First-principles data

PBEsol on HSE06 geometries gives a Ni-for-B substitution in BN (F-43m) (charge 0, spin 3/2, about Td symmetry, nucleus: B with 4 N at 1.56 Å, 3.61 Å from the atom with the most spin, mean of 6 alike) a ¹¹B isotropic HFCC of -0.14 MHz, a b(¹¹B) (A∥ = a + 2b) of 0.45 MHz, a nuclear quadrupole coupling constant of ¹¹B of -0.05 MHz and a spin-up minus spin-down electron count in the atom's Voronoi cell of 0.000 electrons.